With PBEsol+DMFT, we obtain for Cu₂NiSn₄ in C2/m a largest persistent d-electron local moment in the paramagnet of 0.035 Bohr magnetons, a maximum equal-time d-shell moment of 0.937 Bohr magnetons and a mass enhancement m*/m of 1.051.
With PBEsol+DMFT, we obtain for PdPtSn in C2/m a largest persistent d-electron local moment in the paramagnet of 0.015 Bohr magnetons, a maximum equal-time d-shell moment of 0.689 Bohr magnetons and a mass enhancement m*/m of 1.012.